* Zr₆C₅O (C2/m): r2SCAN+SOC N(E) within ~0.4 eV of E_F 0.218 states/eV per atom